Calculated properties

According to PBE0-D3(BJ)//ωB97X-D3(BJ), the product complex of the gas-phase ligand exchange Ir(hfac)(CO)2 + SiH2Cl2 → IrCl(CO)2 + SiH2ClOC(CF3)(CHC(CF3)(O)) (singlet; hfac: hexafluoroacetylacetonate) (remark: not checked against measurements) has an enthalpy relative to the separated reactants at 298 K of 11.8 kJ mol⁻¹. According to r2SCAN-D4//ωB97X-D3(BJ), an intermediate complex in the gas-phase insertion reaction of RhCl(CO)<sub>2</sub> with GeH<sub>2</sub> forming Rh(GeH<sub>2</sub>Cl)(CO)<sub>2</sub> (singlet, with both the old and the new bonds, off the path) (remark: not checked against measurements) has an enthalpy relative to the separated reactants at 298 K of -223.9 kJ mol⁻¹. According to ωB97M-V//ωB97X-D3(BJ), an intermediate of the gas-phase ligand exchange AlH(C2H5)2 + BH3 → AlH2(C2H5) + BH2CH2CH3 (singlet, with both the old and the new bonds) (remark: not checked against measurements) has an enthalpy relative to the separated reactants at 298 K of -143.7 kJ mol⁻¹. At the PW6B95-D3(BJ)//ωB97X-D3(BJ) level, the pre-reaction complex of the gas-phase ligand exchange Ta(CH<sub>3</sub>)<sub>3</sub>Cl<sub>2</sub> + Ga(CH<sub>3</sub>)<sub>3</sub> → Ta(CH<sub>3</sub>)<sub>4</sub>Cl + Ga(CH<sub>3</sub>)<sub>2</sub>Cl (singlet) (remark: not checked against measurements) shows an enthalpy relative to the separated reactants at 298 K of 6.3 kJ mol⁻¹. At the PBE0-D3(BJ)//ωB97X-D3(BJ) level, the reactant complex of the gas-phase oxidative addition MoHCp(CO)2 + Si2H6 → MoH(SiH3)2Cp(CO)2 (singlet) (remark: not checked against measurements) shows an enthalpy relative to the separated reactants at 298 K of -157.0 kJ mol⁻¹. According to PW6B95-D3(BJ)//ωB97X-D3(BJ), the product complex of the gas-phase protolysis Ta((CH3)3CN)(N(CH3)2)3 + (CH3)2NNH2 → Ta(CH3N(CH3)NH)((CH3)3CN)(N(CH3)2)2 + HN(CH3)2 (singlet) (remark: not checked against measurements) has an enthalpy relative to the separated reactants at 298 K of -64.4 kJ mol⁻¹. At the ωB97M-V//ωB97X-D3(BJ) level, the reactant complex of the gas-phase reaction Hf(N(CH3)2)3Cp + HOSiH2OSiH2OH → Hf(OSiH2OSiH2OH)(N(CH3)2)2Cp + HN(CH3)2 (singlet; path: direct proton transfer from the second OH; second reactant: a molecular model of a pair of neighbouring silanols; surface modeled: silica) (remark: not checked against measurements) shows an enthalpy relative to the separated reactants at 298 K of -83.6 kJ mol⁻¹. At the PW6B95-D3(BJ)//ωB97X-D3(BJ) level, the reactant complex of the gas-phase protolysis Cu(dmap)2 + (CH3)2NNH2 → Cu(CH3N(CH3)NH)(dmap) + Hdmap (doublet; Hdmap: 1-dimethylamino-2-propanol, dmap: 1-dimethylamino-2-propoxide) (remark: not checked against measurements) shows an enthalpy relative to the separated reactants at 298 K of -46.5 kJ mol⁻¹. According to PBE0-D3(BJ)//ωB97X-D3(BJ), the product complex for the gas-phase ligand-exchange reaction Ta(CH<sub>3</sub>)<sub>2</sub>Cl<sub>3</sub> + Al(CH<sub>3</sub>)<sub>3</sub> → Ta(CH<sub>3</sub>)<sub>3</sub>Cl<sub>2</sub> + Al(CH<sub>3</sub>)<sub>2</sub>Cl (singlet) (remark: not checked against measurements) has an enthalpy relative to the separated reactants at 298 K of -70.2 kJ mol⁻¹. According to PW6B95-D3(BJ)//ωB97X-D3(BJ), the reactant complex of the gas-phase abstraction Rh(Me-amd)(CO)2 + Br → Rh(CH3NC(CH2)NCH3)(CO)2 + HBr (doublet; Me-amd: N,N'-dimethylacetamidinate) (remark: not checked against measurements) has an enthalpy relative to the separated reactants at 298 K of -140.3 kJ mol⁻¹.